Calculated properties

- Y3Cu4Sn4 (space group Immm, #71): r2SCAN zz component of the Cu electric-field-gradient tensor in its principal axis system -1.82 ×10²¹ V/m², Cu quadrupolar asymmetry parameter η_Q 0.69, magnitude of the Cu quadrupole coupling constant 9.68 MHz, frequency of the uppermost Cu NQR line 5.21 MHz
- CmAg5 (space group F-43m): r2SCAN V_zz(Cm) 0.00 ×10²¹ V/m²
- YNiNpO6 (space group P-31c, #163): r2SCAN+U zz component of the O electric-field-gradient tensor in its principal axis system -3.66 ×10²¹ V/m², O quadrupolar asymmetry parameter η_Q 0.67, magnitude of the O quadrupole coupling constant 2.27 MHz, frequency of the uppermost O NQR line 0.634 MHz
- KMg3In2 (space group Immm): r2SCAN zz component of the K electric-field-gradient tensor in its principal axis system 1.28 ×10²¹ V/m², K quadrupolar asymmetry parameter η_Q 0.45, magnitude of the K quadrupole coupling constant 1.86 MHz, frequency of the uppermost K NQR line 0.960 MHz
- CsHgI (space group P-3m1, #164): r2SCAN+rVV10 zz component of the Cs electric-field-gradient tensor in its principal axis system -3.35 ×10²¹ V/m², Cs quadrupolar asymmetry parameter η_Q 0.00, magnitude of the Cs quadrupole coupling constant 0.277 MHz, frequency of the uppermost Cs NQR line 0.059 MHz, zz component of the I electric-field-gradient tensor in its principal axis system -2.15 ×10²¹ V/m², I quadrupolar asymmetry parameter η_Q 0.00
- La5AgZn4 (space group P4/mmm, #123): r2SCAN zz component of the Ag electric-field-gradient tensor in its principal axis system -0.60 ×10²¹ V/m², Ag quadrupolar asymmetry parameter η_Q 0.00
- Sc6GeTe5 (space group C2/m, #12): r2SCAN zz component of the Ge electric-field-gradient tensor in its principal axis system 0.38 ×10²¹ V/m², Ge quadrupolar asymmetry parameter η_Q 0.79, magnitude of the Ge quadrupole coupling constant 1.80 MHz, frequency of the uppermost Ge NQR line 0.284 MHz
- Ag4TeO5 (space group C2/c): r2SCAN zz component of the Te electric-field-gradient tensor in its principal axis system -9.16 ×10²¹ V/m², Te quadrupolar asymmetry parameter η_Q 0.77
- La6Mg23 (space group Fm-3m): r2SCAN zz component of the La electric-field-gradient tensor in its principal axis system 10.1 ×10²¹ V/m², La quadrupolar asymmetry parameter η_Q 0.00, magnitude of the La quadrupole coupling constant 50.1 MHz, frequency of the uppermost La NQR line 10.7 MHz
- Sr3ScV2O9 (space group P-3m1): r2SCAN+U zz component of the Sc electric-field-gradient tensor in its principal axis system -0.58 ×10²¹ V/m², Sc quadrupolar asymmetry parameter η_Q 0.15, magnitude of the Sc quadrupole coupling constant 3.09 MHz, frequency of the uppermost Sc NQR line 0.661 MHz, zz component of the V electric-field-gradient tensor in its principal axis system -1.69 ×10²¹ V/m², V quadrupolar asymmetry parameter η_Q 0.22
- Y4SnBiN (space group Cmcm, #63): r2SCAN+rVV10 zz component of the N electric-field-gradient tensor in its principal axis system 3.93 ×10²¹ V/m², N quadrupolar asymmetry parameter η_Q 0.00, magnitude of the N quadrupole coupling constant 1.94 MHz, frequency of the uppermost N NQR line 1.46 MHz
- CoSi2 (space group Cmce, #64): r2SCAN zz component of the Co electric-field-gradient tensor in its principal axis system -1.28 ×10²¹ V/m², Co quadrupolar asymmetry parameter η_Q 0.35, magnitude of the Co quadrupole coupling constant 13.0 MHz, frequency of the uppermost Co NQR line 2.74 MHz